Calculated properties

polar orthorhombic (Pca21) HfO2 with Ca on 6.25% of the cation sites and compensating vacancies on 3.12% of the O sites, stress-free, one quasi-random Hf30Ca2O62 cell | DFT-HSE06 (remark: not checked against measurements) | Hill bulk modulus: 205 GPa | Hill shear modulus: 103 GPa
O-deficient orthorhombic Pca2_1 Hf0.25Zr0.75O2 with uncompensated vacancies on 4.69% of the O sites, zero external stress, random alloy modelled by one Zr24Hf8O61 SQS | DFT-HSE06 (remark: not checked against measurements) | Hill bulk modulus: 201 GPa | Hill shear modulus: 107 GPa
Ca-doped polar orthorhombic (Pca2_1) ZrO2 with Ca on 3.12% of cation sites, compensating vacancies on 1.56% and uncompensated vacancies on 3.12% of the O sites, zero external stress, random alloy modelled by one Zr31CaO61 SQS | DFT (LDA) (remark: not checked against measurements) | Hill bulk modulus: 213 GPa | Hill shear modulus: 96 GPa
Ce-doped polar orthorhombic Hf0.25Zr0.75O2 (Pca2₁) with Ce on 3.12% of cation sites, zero external stress, random alloy modelled by one Zr24Hf7CeO64 SQS | DFT-r2SCAN (remark: not checked against measurements) | Hill bulk modulus: 207 GPa | Hill shear modulus: 107 GPa
polar o-HfO2 co-doped on the cation sublattice with Lu (12.5%) and Ta (12.5%), zero external stress, random alloy modelled by one Hf24Lu4Ta4O64 SQS | r2SCAN+rVV10 (remark: not checked against measurements) | Hill bulk modulus: 217 GPa | Hill shear modulus: 115 GPa
Ge-doped polar orthorhombic ZrO2 (Pca2₁) with Ge on 3.12% of cation sites, zero external stress, random alloy modelled by one Zr31GeO64 SQS | DFT-HSE06 (remark: not checked against measurements) | Hill bulk modulus: 195 GPa | Hill shear modulus: 100 GPa
polar orthorhombic (Pca21) Hf0.5Zr0.5O2 with Cr on 6.25% of the cation sites and compensating vacancies on 1.56% of the O sites, stress-free, one quasi-random Hf15Zr15Cr2O63 cell | DFT-r2SCAN (remark: not checked against measurements) | Hill bulk modulus: 199 GPa | Hill shear modulus: 102 GPa
polar o-Hf0.5Zr0.5O2 co-doped on the cation sublattice with Al (6.25%) and W (3.12%), zero external stress, random alloy modelled by one Zr15Hf14Al2WO64 SQS | DFT-PBEsol (remark: not checked against measurements; uncertain, as one strain is very soft) | Hill bulk modulus: 190 GPa | Hill shear modulus: 98 GPa